Q: What does r2SCAN give for Hg2SeTe in I-42d (remark: doubtful: two programs disagree under PBEsol)?
A: The nearest-neighbor distance averaged over all atoms is 2.728 angstrom and the length of lattice vector c is 12.75 angstrom.

Task: estimate the r2SCAN result for CsRbGeBr4 in I4mm (+2% biaxial strain in the (110) plane, other dimensions held).
Answer: nearest-neighbor distance averaged over all atoms 3.032 angstrom, distance from bromine to the closest atom in its first coordination shell 2.717 angstrom and maximum distance from Br to its first-shell neighbors 2.982 angstrom

Q: What does r2SCAN give for tetragonal MoB (strained +0.75% in shear between [110] and [001])?
A: The nearest-neighbor distance averaged over all atoms is 2.085 angstrom, the distance from boron to the closest atom in its first coordination shell is 1.862 angstrom and the maximum distance from B to its first-shell neighbors is 1.874 angstrom.

Q: What does r2SCAN give for SrTa2O6 in P-31m (constrained to the BaTa2O6 lattice)?
A: The nearest-neighbor distance averaged over all atoms is 2.079 angstrom and the ⟨d⟩ from the Sr site to its 6 NNs is 2.683 angstrom.

Q: What does PBEsol give for GdGaO3 in R-3c (constrained to the GdAlO3 lattice)?
A: The nearest-neighbor distance averaged over all atoms is 1.966 angstrom and the ⟨d⟩ from the Ga site to its 6 NNs is 1.906 angstrom.

Task: estimate the HSE06 result for BaSrCaWO6 in F-43m (constrained to the BaSrCaSeO6 lattice).
Answer: nearest-neighbor distance averaged over all atoms 2.111 angstrom and ⟨d⟩ from the W site to its 6 NNs 1.887 angstrom

Task: estimate the r2SCAN result for zinc-blende MgSe in F-43m (+2.4% shear strain between [001] and [110]).
Answer: nearest-neighbor distance averaged over all atoms 2.565 angstrom, distance from selenium to the closest atom in its first coordination shell 2.565 angstrom and maximum distance from Se to its first-shell neighbors 2.579 angstrom

Q: What does r2SCAN give for SrAuSn in P4/nmm (on the lattice of SrRhSn)?
A: The nearest-neighbor distance averaged over all atoms is 2.967 angstrom and the ⟨d⟩ from the Au site to its 4 NNs is 2.804 angstrom.

Task: estimate the r2SCAN result for BaHfIrAl in F-43m.
Answer: nearest-neighbor distance averaged over all atoms 2.979 angstrom, lattice parameter a 6.880 angstrom and ⟨d⟩ from the Ba site to its 8 NNs 2.979 angstrom

Task: estimate the r2SCAN result for SrZrAu2 in P4/mmm (constrained to the SrZrPt2 lattice).
Answer: nearest-neighbor distance averaged over all atoms 2.962 angstrom and ⟨d⟩ from the Au site to its 5 NNs 2.901 angstrom

Q: What does r2SCAN+D3(BJ) give for 1T-TiSe2 in P-3m1 (+3% shear strain between [1-100] and [0001])?
A: The nearest-neighbor distance averaged over all atoms is 2.543 angstrom, the distance from titanium to the closest atom in its first coordination shell is 2.543 angstrom and the maximum distance from Ti to its first-shell neighbors is 2.548 angstrom.

Task: estimate the PBEsol result for HfSe in P6_3/mmc (constrained to the TiSe lattice).
Answer: nearest-neighbor distance averaged over all atoms 2.571 angstrom and ⟨d⟩ from the Hf site to its 6 NNs 2.571 angstrom

Q: What does r2SCAN give for CdSnS2 in P4/mmm (constrained to the CdPbS2 lattice)?
A: The nearest-neighbor distance averaged over all atoms is 2.865 angstrom and the ⟨d⟩ from the Sn site to its 6 NNs is 2.866 angstrom.

Q: What does HSE06 give for Mg2Hg4Se5S in Cm (+1.5% biaxial strain in (100), no Poisson relaxation)?
A: The nearest-neighbor distance averaged over all atoms is 2.591 angstrom, the distance from selenium to the closest atom in its first coordination shell is 2.596 angstrom and the maximum distance from Se to its first-shell neighbors is 2.709 angstrom.

Q: What does HSE06 give for Sr6S5Se in C2/m (+2.25% biaxial strain in (001), no Poisson relaxation)?
A: The nearest-neighbor distance averaged over all atoms is 3.051 angstrom, the distance from selenium to the closest atom in its first coordination shell is 3.128 angstrom and the maximum distance from Se to its first-shell neighbors is 3.135 angstrom.

Task: estimate the r2SCAN result for ZrMoN in Pmn2_1 (constrained to the TiMoN lattice).
Answer: nearest-neighbor distance averaged over all atoms 2.067 angstrom and ⟨d⟩ from the Zr site to its 3 NNs 2.141 angstrom

Q: What does r2SCAN give for TiPt3 in I4/mmm (on the lattice of TiAl3)?
A: The nearest-neighbor distance averaged over all atoms is 2.703 angstrom and the ⟨d⟩ from the Pt site to its 12 NNs is 2.815 angstrom.

Q: What does r2SCAN give for NaGaS2 in P-3m1 (constrained to the NaInS2 lattice)?
A: The nearest-neighbor distance averaged over all atoms is 2.673 angstrom and the ⟨d⟩ from the Ga site to its 6 NNs is 2.565 angstrom.

Q: What does r2SCAN give for Ba2SrCl6 in P-62m (strained +3% in shear between [1-100] and [0001])?
A: The nearest-neighbor distance averaged over all atoms is 3.098 angstrom, the distance from strontium to the closest atom in its first coordination shell is 2.973 angstrom and the maximum distance from Sr to its first-shell neighbors is 3.270 angstrom.

Q: What does r2SCAN give for Cd6Se4TeS in Cm (constrained to the Hg6Se4TeS lattice)?
A: The nearest-neighbor distance averaged over all atoms is 2.650 angstrom and the ⟨d⟩ from the Cd site to its 4 NNs is 2.689 angstrom.

Task: estimate the r2SCAN result for PbSiGe2 in C2/m (on the lattice of SnSiGe2).
Answer: nearest-neighbor distance averaged over all atoms 2.444 angstrom and ⟨d⟩ from the Pb site to its 4 NNs 2.656 angstrom

Q: What does r2SCAN give for ZnGa2GeN4 in Pmm2 (constrained to the ZnGa2SnN4 lattice)?
A: The nearest-neighbor distance averaged over all atoms is 1.921 angstrom and the ⟨d⟩ from the Ge site to its 4 NNs is 1.932 angstrom.

Task: estimate the PBEsol result for HgPbSe in P3m1 (constrained to the HgSnSe lattice).
Answer: nearest-neighbor distance averaged over all atoms 2.920 angstrom and ⟨d⟩ from the Pb site to its 6 NNs 3.005 angstrom

Task: estimate the r2SCAN result for ScAlN2 in R-3m (strained +2.25% in shear between [1-100] and [11-20]).
Answer: nearest-neighbor distance averaged over all atoms 2.098 angstrom, distance from aluminum to the closest atom in its first coordination shell 2.065 angstrom and maximum distance from Al to its first-shell neighbors 2.108 angstrom

Task: estimate the r2SCAN result for stannite Cu2ZnGeSe4 in I-42m (strained +5.4% in shear between [001] and [100]).
Answer: nearest-neighbor distance averaged over all atoms 2.397 angstrom, distance from selenium to the closest atom in its first coordination shell 2.385 angstrom and maximum distance from Se to its first-shell neighbors 2.491 angstrom

Q: What does r2SCAN give for rocksalt InSe ((001) plane strained biaxially by +1.5%) (remark: doubtful: the k-mesh, or the interpolation on it, may be too coarse)?
A: The nearest-neighbor distance averaged over all atoms is 2.879 angstrom, the distance from selenium to the closest atom in its first coordination shell is 2.879 angstrom and the strain perpendicular to the (001) plane is -1.778 %.

Task: estimate the r2SCAN result for Ir5CuAl4 in P4/mmm (on the lattice of Ni5CuAl4).
Answer: nearest-neighbor distance averaged over all atoms 2.445 angstrom and avg. 1NN shell distance (Ir site) 2.610 angstrom

Q: What does r2SCAN give for BaMgCu2P2 in P-3m1 (+1% biaxial strain in (11-20), no Poisson relaxation)?
A: The nearest-neighbor distance averaged over all atoms is 2.584 angstrom, the distance from copper to the closest atom in its first coordination shell is 2.368 angstrom and the maximum distance from Cu to its first-shell neighbors is 2.381 angstrom.

Task: estimate the HSE06 result for Cu2Ga2Se3Te in C2 (strained +2.4% in shear between [100] and [010]).
Answer: nearest-neighbor distance averaged over all atoms 2.453 angstrom, distance from gallium to the closest atom in its first coordination shell 2.428 angstrom and maximum distance from Ga to its first-shell neighbors 2.606 angstrom

Task: estimate the r2SCAN result for CdAlBiS in R3m (constrained to the CdAlSbS lattice).
Answer: nearest-neighbor distance averaged over all atoms 2.452 angstrom and ⟨d⟩ from the Bi site to its 4 NNs 2.694 angstrom

Q: What does r2SCAN give for YSF in Pnma (constrained to the LaSF lattice)?
A: The nearest-neighbor distance averaged over all atoms is 2.483 angstrom and the ⟨d⟩ from the Y site to its 3 NNs is 2.394 angstrom.

Task: estimate the r2SCAN result for BaLa2Hg3 in P4/mmm (on the lattice of CaLa2Hg3).
Answer: nearest-neighbor distance averaged over all atoms 3.298 angstrom and ⟨d⟩ from the Ba site to its 8 NNs 3.484 angstrom